{"compound": "Ag5Zn2Al", "space_group": "Pbam", "method": "r2SCAN meta-GGA", "magnitude of the Al quadrupole coupling constant [MHz]": 1.71, "highest NQR transition frequency for Al [MHz]": 0.500}
{"compound": "Zr2Ir3Ge", "space_group": "R-3m", "method": "r2SCAN meta-GGA", "magnitude of the Ge quadrupole coupling constant [MHz]": 21.9, "highest NQR transition frequency for Ge [MHz]": 3.64}
{"compound": "RbNaF2", "space_group": "P4/nmm", "method": "r2SCAN meta-GGA", "magnitude of the Na quadrupole coupling constant [MHz]": 1.48, "highest NQR transition frequency for Na [MHz]": 0.739}
{"compound": "Ba2PaZrO6", "space_group": "P4/mmm", "method": "r2SCAN meta-GGA", "magnitude of the Zr quadrupole coupling constant [MHz]": 31.5, "highest NQR transition frequency for Zr [MHz]": 9.46}
{"compound": "Ba2Co2P2N", "space_group": "C2/m", "method": "r2SCAN meta-GGA", "magnitude of the Co quadrupole coupling constant [MHz]": 50.7, "highest NQR transition frequency for Co [MHz]": 10.6, "V_zz at the P nucleus [×10²¹ V/m²]": 1.89, "EFG asymmetry (P)": 0.88, "V_zz at the N nucleus [×10²¹ V/m²]": 1.19, "EFG asymmetry (N)": 0.94}
{"compound": "BaNiFeF7", "space_group": "Cc", "method": "r²SCAN+U", "magnitude of the Ni quadrupole coupling constant [MHz]": 8.84, "highest NQR transition frequency for Ni [MHz]": 4.43, "V_zz at the Fe nucleus [×10²¹ V/m²]": -3.88, "EFG asymmetry (Fe)": 0.22}
{"compound": "HfTi2Ni", "space_group": "P4/mmm", "method": "r2SCAN meta-GGA", "magnitude of the Ti quadrupole coupling constant [MHz]": 9.72, "highest NQR transition frequency for Ti [MHz]": 2.08, "V_zz at the Ni nucleus [×10²¹ V/m²]": -1.05, "EFG asymmetry (Ni)": 0.00, "magnitude of the Ni quadrupole coupling constant [MHz]": 4.13, "highest NQR transition frequency for Ni [MHz]": 2.06}
{"compound": "wolframite-type ScTaO4", "space_group": "P2/c", "method": "r2SCAN meta-GGA", "magnitude of the Ta quadrupole coupling constant [MHz]": 1047, "highest NQR transition frequency for Ta [MHz]": 218}
{"compound": "barium zincate", "space_group": "Cmcm", "method": "r2SCAN meta-GGA", "magnitude of the Zn quadrupole coupling constant [MHz]": 5.11, "highest NQR transition frequency for Zn [MHz]": 1.47}
{"compound": "CaCuP2O7", "space_group": "P-1", "method": "r²SCAN+U", "magnitude of the Cu quadrupole coupling constant [MHz]": 113, "highest NQR transition frequency for Cu [MHz]": 57.1}
{"compound": "MgRuSi4", "space_group": "I4/mcm", "method": "r2SCAN meta-GGA", "magnitude of the Ru quadrupole coupling constant [MHz]": 22.9, "highest NQR transition frequency for Ru [MHz]": 6.88, "V_zz at the Si nucleus [×10²¹ V/m²]": 2.19, "EFG asymmetry (Si)": 0.53}
{"compound": "Hg2Ga2IBr", "space_group": "Pmc2_1", "method": "r²SCAN+rVV10", "magnitude of the Br quadrupole coupling constant [MHz]": 36.1, "highest NQR transition frequency for Br [MHz]": 18.5}